First-principles data

C15H10O2 [P-1] by DFT-LDA (remark: doubtful) → mean electron effective mass 3.35 electron masses
K₂CaTa₂O₇ [I4/mmm] by DFT-LDA → mean electron effective mass 0.41 electron masses
tetragonal HfO₂ by PBEsol+SOC → mean electron effective mass 0.85 electron masses
Sr₂OTe [P4/nmm], external pressure of 6 GPa by GGA-PBEsol → mean electron effective mass 0.31 electron masses
C₈H₁₄O₄ [P1], -0.5% equibiaxial strain in (010) by rVV10 (remark: doubtful: the cell may not be fully relaxed) → mean electron effective mass 6.47 electron masses
litharge (PbO) by rVV10 → mean electron effective mass 0.31 electron masses
Pb₆CdSTe₆ [R3m] by GGA-PBEsol → mean electron effective mass 0.15 electron masses
Mg₃ZnSn₂Si₂O₁₂ [P1] by LAK (remark: doubtful: the cell isn't fully relaxed) → mean electron effective mass 0.39 electron masses
NaSc₂SbO₆ [R3], in the NaSc₂BiO₆ lattice by GGA-PBEsol → mean electron effective mass 0.62 electron masses
ScAl₅B₂N₈ [P3m1] by r²SCAN → mean electron effective mass 0.87 electron masses
N [P6₃/mmc], +2% (0001) biaxial strain, out-of-plane dimension fixed by DFT-LDA → mean electron effective mass 1.68 electron masses
cubic BaZrO₃ [Pm3̄m], -3% equibiaxial strain in (110) by TM → mean electron effective mass 0.48 electron masses
Sr₄Ga₆O₁₂S [I4̄3m], +1.5% equibiaxial strain in (001) by r²SCAN → mean electron effective mass 0.41 electron masses
Sb₈Se₅STe₆ [Cm] by rev-vdW-DF2 (remark: doubtful: the gap is so narrow that the bands may be inverted) → mean electron effective mass 0.13 electron masses
Mg₂SiO₄ [C2/m] by DFT-LDA → mean electron effective mass 0.37 electron masses
ScHI₂ [R3m], [11̄00], [0001] shear strain component = +1.5% by HSE06+D3 (remark: doubtful) → mean electron effective mass 0.98 electron masses
RbCrSe₂ [R3̄m] by r²SCAN → mean electron effective mass 0.42 electron masses
Be₂Cd₃SSe₄ [I4̄m2], +1.5% equibiaxial strain in (001) by GGA-PBEsol → mean electron effective mass 0.12 electron masses
KAuCdSe₂ [P2/c] by AM05 → mean electron effective mass 0.37 electron masses
Au₂GeSe₃ [Cmc2₁], +0.75% equibiaxial strain in (100) by rev-vdW-DF2 → mean electron effective mass 0.30 electron masses
Rb₂MoOCl₅ [I4mm], -1% equibiaxial strain in (110) by GGA-PBEsol (remark: doubtful) → mean electron effective mass 1.68 electron masses
WMoS₃Se, two-dimensional crystal by WC → mean electron effective mass 0.40 electron masses
chalcopyrite CuAlTe₂, uniaxially strained by -2.25% along [001], zero transverse strain by HSE → mean electron effective mass 0.40 electron masses
davemaoite (CaSiO₃) [Pm3̄m], external pressure of 6 GPa by DFT-LDA → mean electron effective mass 0.44 electron masses